At the PBEsol ΔSCF on r²SCAN+rVV10 geometries level, a C atom (in C6H17N2OZr; bonded to 2 H, N and C; one of 2 alike) of the adsorbed product of the step O-Zr(NEtMe)3* + H2O → O-Zr(NEtMe)2(OH)* + HNEtMe (earlier: Zr(NEtMe)4 binds at O-H and loses NEtMe as HNEtMe) on hydroxylated hexagonal La2O3(0001) with a surface OH concentration of 10.0 × 10¹⁴ cm⁻² (0.83 nm⁻² coverage) (remark: not checked against measurements; one of several forms of this termination; the surface is metastable, as it has a lower form; the product may have lower forms; a little less sure, as it converged slowly) shows a C 1s CLS relative to the free Zr(NEtMe)4 molecule, C bound to 2 H, N and C of -1.36 eV.
At the PBE0-D3(BJ) on r²SCAN+rVV10 geometries level, the reaction Si-O + HBr → Si-Br + H-O of one molecule with one Si-O bond in amorphous Si40O70 (SiOₓ, x = 1.75) (single site chosen for a low-energy product: bond length 1.64 Å, Si under attack with 4 O neighbors, departing O with 2 Si neighbors and a bond angle of 128°) (remark: not checked against measurements; the glass is a bond-switching model) shows an initial-state energy (molecule next to the bond) referenced to the free gas and the bare glass of -0.14 eV.
According to PBEsol, a free-standing 1.1 nm thick (11-20) film of Co [P63/mmc] (9 atomic layers, 300 K, current along [1-100]) (remark: not checked against measurements; a lower magnetic state may have been missed) has a ballistic conductance per unit width for a Fermi level shift of -0.2 eV of 11.0 G₀/nm, a ballistic conductance per unit width for a Fermi level shift of -0.1 eV of 11.2 G₀/nm, a ballistic conductance per unit width for a Fermi level shift of +0.1 eV of 11.1 G₀/nm and a ballistic conductance per unit width for a Fermi level shift of +0.2 eV of 11.7 G₀/nm.
At the r2SCAN level, Si (Fd-3m) with Zn on 0.781% of the Si sites (3.9×10²⁰ cm⁻³) (periodic array of neutral dopants, at the undoped r2SCAN lattice) shows an average linear lattice strain if the cell were allowed to relax of 0.017 % and a dopant lattice expansion coefficient β = (Δa/a)/N of 0.45 Å3.
According to harmonic transition-state theory on r²SCAN+rVV10//rev-vdW-DF2, the dissociation SiH3CH3* → SiH2CH3* + H* on the mixed Ru/Si-terminated RuSi(110) surface (CsCl structure) precovered with 2.1 tmm per nm² (0.97 nm² cell, tmm: trimethylenemethane) (remark: the same calculation in rev-vdW-DF2 missed its lab check on clean surfaces' barriers; it may split as it lands) has a log10 of the forward rate coefficient in s⁻¹ at 200 °C of 7.7, a log10 of the forward rate coefficient in s⁻¹ at 300 °C of 8.6 and a log10 of the forward rate coefficient in s⁻¹ at 400 °C of 9.3.
According to harmonic transition-state theory on optB88-vdW//rev-vdW-DF2, conversion of the ring substituent C(CH2)(CH3) to C(CH)(CH3) in adsorbed cyclo[C(C(CH2)(CH3))CHCHC(CH3)(O)CHCH] by O*, with formation of OH*, on Ru(10-11) (remark: the same calculation in rev-vdW-DF2 missed its lab check on barriers) has a log10 of the backward rate constant in site⁻¹ s⁻¹ at 300 °C and unit coverages of 4.2.
At the PBEsol on rescaled r²SCAN geometries level, vacancy-trapped fluorine in Re [#194] (F coordinated by 3 Re) (remark: not checked against measurements) shows a vacancy trapping energy of interstitial fluorine neglecting zero-point energy (positive when trapping is favorable) of 3.76 eV and a vacancy trap binding energy for the fluorine interstitial (attraction positive, r2SCAN ZPVE included) of 3.80 eV.
At the r2SCAN level, migration of the phosphorus interstitial in Ti2AlC [#194] (rate-limiting saddle for three-dimensional diffusion, P bonded to 3 Ti and 3 Al, with host C atoms pushed off their ideal sites) shows a minimum P-Ti distance of 2.18 Å, a minimum P-Al distance of 2.37 Å, an offset of the phosphorus atom from the closest occupied titanium site (perfect-crystal position) of 1.74 Å, a shortest P–V_C distance of 1.8 Å and a P jump distance of 3.14 Å.
According to r²SCAN ΔSCF on r²SCAN+rVV10 geometries, a C atom (in C9H24HfN3; bonded to 2 H, N and C; one of 3 alike) of the adsorbed product of the step O-H* + Hf(NEtMe)4 → O-Hf(NEtMe)3* + HNEtMe on hydroxylated m-ZrO2(-111) termination (per nm²: 2.3 terminal OH, 2.3 μ-OH, 2.3 H2O) (0.75 nm⁻² coverage) (remark: not checked against measurements; the product may have lower forms) has a ΔBE(C 1s) vs. gas-phase TEMAHf (reference C bonded to 2 H, N and C) of -0.82 eV, an initial-state component of the C 1s CLS relative to C bonded to 2 H, N and C in gaseous TEMAH of 0.15 eV and a final-state term of the C 1s CLS (total minus initial-state part) relative to C bonded to 2 H, N and C in gaseous TEMAH of -0.97 eV.
According to PBEsol, migration of the antimony interstitial in HfSiO4 [#141] (path: the lowest for long-range travel along one line, charge +3) (remark: a rival form or path lies close; not checked against measurements) has a lowest principal value of the elastic dipole difference, saddle point minus orientation-averaged ground state (positive = expansive) of -7.6 eV, an intermediate principal value of the saddle-point elastic dipole tensor relative to the orientation-averaged ground state (positive = expansive) of -5.3 eV and a maximum eigenvalue of the elastic dipole difference P_saddle − ⟨P_gs⟩, with ⟨ ⟩ the average over orientations (positive = expansive) of -1.2 eV.
At the r²SCAN on HSE06 geometries level, Mg on Si's site next to interstitial F in 4H-SiC [P63mc] (4H polytype, charge +1, spin 1, on the quasi-cubic site of Si, about Cs symmetry) (remark: such values missed their lab check; not corrected for spin contamination; D's sign means little) shows a spin-spin contribution to the zero-field splitting D of -1576 MHz and an absolute value of the rhombic ZFS parameter E (spin-spin part) of 508 MHz.
At the r²SCAN+rVV10 level, one Kr atom in MgSiO3 in the amorphous state (lowest-energy site in one cell, centered 2.3 Å from the nearest atom of the pristine glass, shortest contact Kr–O 2.71 Å) (remark: not checked against measurements; a learned potential made the glass) shows an energy of solution from the gas phase (negative if energetically favourable) of 1.11 eV and a zero-point energy (ZPE) contribution to the energy of solution of 0.02 eV.
According to HSE06 on r²SCAN geometries, an O atom (bonded to 1 In and 2 Ga; 2.79 Å from the defect) at interstitial H (charge -1; as a hydroxyl; nearest metals Ga at 2.4 Å, In at 2.7 Å, In at 2.8 Å, Ga at 2.8 Å and In at 3.0 Å) in non-crystalline In-Ga oxide of metal composition In:Ga = 2:1 (remark: such values missed their lab check; a learned potential made the glass; it may ionize in a larger cell; metals trap two of the electrons, and in HSE06 such forms are almost never as stable as charge +1; the sign means little, as η is near 1) has a C_Q (e²qQ/h) of ¹⁷O of 4.53 MHz.
At the optB86b-vdW on r²SCAN geometries level, Ni dissolved in Nb4N3 [#139] (chemical potentials bounded by the elemental phases or spontaneous vacancy formation, competing compounds not considered) (remark: the same calculation in r2SCAN missed its lab check; this route is in doubt) shows an equilibrium activation energy Q for diffusion via Nb vacancies in the Nb-rich limit, measured from its lowest-energy site of 5.69 eV and a N-rich equilibrium activation enthalpy of diffusion via V_Nb, with its most stable site as the zero of energy of 2.98 eV.
At the HSE06 + one-dimensional multiphonon theory level, antimony incorporated on the nitrogen sublattice (SbN) in wurtzite AlN (total magnetic moment 0 μB for q = 0 and 1 μB for q = -1) (remark: from an extrapolated curve; such values missed their lab check badly, and real capture can be far faster) shows an electron-capture cross section of the 0 charge state at 300 K, direct multiphonon process of 2.7e-18 cm², an electron-capture cross section of the 0 charge state at 150 K, direct multiphonon process of 7.3e-21 cm², an electron-capture cross section of the 0 charge state at 450 K, direct multiphonon process of 3.8e-17 cm², an electron capture coefficient C_n at 300 K by direct multiphonon capture, initial charge state 0 of 5.8e-11 cm³/s and an activation energy of the electron capture cross-section near 300 K, charge state 0 of 0.19 eV.
At the r2SCAN level, a Zn atom (bonded to 4 O; 3.45 Å from the defect) at an O vacancy holding two H (charge 0; as two H on metals; the missing O was bonded to 3 In and 1 Zn; nearest metals Zn at 2.3 Å, In at 2.3 Å, In at 2.4 Å, In at 2.5 Å and In at 3.0 Å) in a-In–Ga–Zn–O with cation ratio In:Ga:Zn = 1:3:6 (remark: such values missed their lab check; a learned potential made the glass; the sign means little, as η is near 1) shows a ⁶⁷Zn quadrupole coupling C_Q (eQV_zz/h) of -19.2 MHz and an asymmetry parameter η of the electric field gradient tensor of 0.97.
At the PBEsol ΔSCF on HSE06 geometries level, an added Si atom (bonded to 4 N at 1.71 to 1.80 Å; 6.8 Å into the amorphous Si3N4 from the interface) at interstitial Si (charge +2; 6.8 Å into the amorphous Si3N4 from the interface) in a stack of SiO2 on the Si3N4 substrate (remark: atoms' shifts narrowly missed their lab check; one small model of the interface; includes a wider rearrangement of the stack; a bond of the stack has broken; the frozen core made Si's shifts 12% too large in test molecules; not converged with the cell's size) shows a silicon 2p binding energy minus its average over the interior of the amorphous Si3N4 lacking the defect of 1.01 eV and an initial-state contribution to the Si 2p core-level shift relative to the mean line position inside defect-free amorphous Si3N4 of 1.03 eV.
According to RPBE + a Boltzmann size-effect model, Lu2Au2In [#127] ((001) single crystal, transport along [100], fully diffuse surface scattering (p = 0)) (remark: not checked against measurements; its bulk resistivity comes from a calculation that missed its lab check; the phonons aren't converged; the lattice has imaginary phonons at 295 K in one or more functionals) has an electrical resistivity as a 5 nm thin film at 295 K of 69.1 micro-ohm cm, an electrical resistivity as a 10 nm thin film at 295 K of 62.1 micro-ohm cm and an electrical resistivity as a 20 nm thin film at 295 K of 58.5 micro-ohm cm.
According to HSE06 on r²SCAN geometries, an O atom (bonded to 1 In, 1 Ga and 1 Zn; 2.74 Å from the defect) at interstitial H (charge -1; as H on metal; nearest metals Zn at 1.6 Å, Zn at 1.8 Å, In at 2.6 Å, Ga at 3.1 Å and Ga at 3.4 Å) in a-In–Ga–Zn–O with cation ratio In:Ga:Zn = 2:3:1 (remark: such values missed their lab check; a learned potential made the glass; usually not the lowest form at this charge; includes a lasting rearrangement of the glass) has a C_Q (e²qQ/h) of ¹⁷O of 5.46 MHz.
At the LAK on r²SCAN geometries level, an O atom (bonded to 3 Ga and 1 Zn; 3.37 Å from the defect) at interstitial H (charge -1; as a hydroxyl; nearest metals Zn at 2.2 Å, Ga at 2.6 Å, Ga at 2.7 Å, Ga at 2.8 Å and Ga at 2.9 Å) in non-crystalline Ga-Zn oxide of metal composition Ga:Zn = 5:1 (remark: such values missed their lab check; a learned potential made the glass; metals trap two of the electrons; includes a lasting rearrangement of the glass) shows a C_Q (e²qQ/h) of ¹⁷O of -3.05 MHz.
At the r²SCAN on HSE06 geometries level, the fluorine-aluminum pair (FO–AlTi) in rutile TiO2 [#136] (charge +1, spin 1/2, about C1 symmetry, nucleus: Al with 5 O at 1.85 to 1.94 Å and 1 F at 1.92 Å, part of the defect, 1.94 Å from the atom with the most spin) (remark: the sign means little, as η is near 1) shows a ²⁷Al C_Q of 3.56 MHz.
According to harmonic transition-state theory on rev-vdW-DF2, the reaction Cu(P(CH3)3)(Cp)* → Cu(Cp)* + P(CH3)3* on Al-terminated θ-CuAl2(001) precovered with 21.9 Cu per nm² (lateral cell area: 1.83 nm²) (remark: this method missed its lab check on clean surfaces' barriers; an adsorbate's ring lies on the surface, and has nearly left its metal; it may split as it lands; the layer has a lower arrangement that the search missed; the layer is metastable; may be too fast, as any rise to the separated fragments isn't counted) has a log10 of the forward rate coefficient in s⁻¹ at 200 °C of 10.4, a log10 of the forward rate coefficient in s⁻¹ at 300 °C of 10.7 and a log10 of the forward rate coefficient in s⁻¹ at 400 °C of 10.9.
At the RPBE ΔSCF on r²SCAN+rVV10 geometries level, a C atom (in CO2; bonded to 2 O, and to N of the surface) of reacted CO2 (turned into CHNO2 (with NH from the slab, on Ti)) on fully NH-covered TiN(111), with NH on the N sites that continue the bulk lattice (1.08 nm⁻² coverage) (remark: its lab check passed, but had no case like this; an idealized termination; other products may be lower) shows a C 1s BE (vs. E_F, one-point calibration to experiment) of 287.68 eV.
At the r²SCAN with half a core hole level, an O atom (neighbours Ga at 1.97 Å (which has 5 O), Zn at 2.04 Å (4 O), In at 2.09 Å (5 O), In at 2.33 Å (7 O)) in a-In–Ga–Zn–O with cation ratio In:Ga:Zn = 5:1:3 (defect-free quenched configuration #5, spectral broadening 1 eV, measured ZnO peak used as the energy calibration standard) (remark: not checked against measurements; a learned potential made the glass) shows a σ_peak (O K-edge absorption, 1st of 3 peaks) of 1.07 Mb, a cross section at the 2nd of 3 maxima in the O K-edge NEXAFS of 0.78 Mb and an O K-edge NEXAFS cross section at the 3rd of 3 maxima of 0.85 Mb.
According to HISS, a near-interface Ge vacancy in SiO2/Si0.5Ge0.5(001) (Si0.5Ge0.5 pseudomorphic to Si) (z = 9.0 Å into Si0.5Ge0.5, with z = 0 at interface 2, site surrounded by 2 Ge and 2 Si nearest neighbours) (remark: one site in one model; a nearby site is lower; a lower state of another sort isn't counted; not converged with the cell's size; the same calculation in HSE06 missed its lab check) has a (0/-1) charge transition level above the VBM of Si0.5Ge0.5 of 0.39 eV and a (-1/-2) charge transition level above the VBM of Si0.5Ge0.5 of 0.69 eV.
At the DD-r²SCAN level, osmium incorporated on the germanium sublattice (OsGe) in rutile GeO2 (total magnetic moment 3 μB for q = +1 and 2 μB for q = 0) (remark: the spin is unsure; such barriers missed their lab check, and real ones can be far lower) shows a classical activation energy for electron capture at charge +1, from the CC diagram of 1.32 eV, an activation barrier for capture of an electron at charge +1, Marcus model of 1.29 eV, a classical hole capture barrier at charge 0 from the configuration coordinate diagram of 0.79 eV and a hole capture barrier from Marcus theory (initial charge state 0) of 0.76 eV.
According to ωB97M-V/SMD//B3LYP-D4, the breaking of the Si–H bond in SiH3-H by aqueous NH2O⁻ (extra explicit waters: 3, etchant: 1 M, mechanism: associative) (remark: this method missed its lab check; the change with temperature is unreliable) has a ΔG‡(80 °C, largest rise from reactants or any earlier minimum) of 76.1 kJ/mol and a log10 of the Eyring rate constant per bond (s⁻¹) at 80 °C and 1 M etchant of 1.6.
According to G0W0@ωB97X-D3(BJ)//ωB97X-D3(BJ), gaseous SnHMe2 (name: hydridodimethyltin) (remark: not checked against measurements) has an IE of occupied level 7, numbered from the top with degenerate levels merged of 14.3 eV, an IE of occupied level 8, numbered from the top with degenerate levels merged of 15.0 eV, an IE of occupied level 9, numbered from the top with degenerate levels merged of 15.6 eV, an IE of occupied level 10, numbered from the top with degenerate levels merged of 22.1 eV and an IE of occupied level 11, numbered from the top with degenerate levels merged of 22.4 eV.
According to PBEsol, the band of the Si-Si stretch of SiH3 bonded to Si (mixed with the motion of the slab's own bonds; one mode per cell) at the reacting site after the step Si2H6(g) → Si2H5* + H* (at the two atoms of one dimer (bare Si and bare Si)) on bare Si0.5Ge0.5(001)-2×1 (A_cell = 2.5 nm²) (remark: not checked against measurements; the product may have lower forms) has an out-of-plane IR intensity per cell of 0.1 km/mol.
At the r²SCAN+rVV10 level, the band of the antisymmetric deformation of CH3 bonded to Mo and Si (mixed with the umbrella of CH3 bonded to Mo and Si; the lower in wavenumber of 2 such; 2 modes per cell) at the reacting site before the step F* + SiMe3* → SiMe3F (earlier: SiMe3F dissociates at its bond to F) on Mo(110) (clean) (A_cell = 1.1 nm²) shows a portion of the band attributable to the stated motion of 62 %.
According to HSE06 on r²SCAN geometries, an O atom (neighbours Ga at 1.87 Å (which has 3 O), Zn at 2.08 Å (4 O), In at 2.17 Å (5 O), Ga at 2.29 Å (5 O); 2.87 Å from the defect) at an O vacancy holding two H (charge 0; as two H on metals; the missing O was bonded to 3 Ga; nearest metals Ga at 2.1 Å, Ga at 2.3 Å, Ga at 2.9 Å, Zn at 3.0 Å and Ga at 3.2 Å) in a-In–Ga–Zn–O with cation ratio In:Ga:Zn = 1:4:1 (remark: such values missed their lab check; a learned potential made the glass; includes a lasting rearrangement of the glass) has a C_Q (e²qQ/h) of ¹⁷O of 2.98 MHz and an asymmetry parameter η of the electric field gradient tensor of 0.37.
According to RPBE + Boltzmann transport, LuAlSi [#63] (remark: the same calculation in r2SCAN missed its lab check) has an electrical resistivity due to phonon scattering at 373 K, current along a of 15.1 micro-ohm cm, a b-axis phonon-limited resistivity at 373 K of 36.5 micro-ohm cm, an electron-phonon resistivity at 373 K along [001] of 20.2 micro-ohm cm and a direction-averaged phonon-limited resistivity at 373 K of 21.0 micro-ohm cm.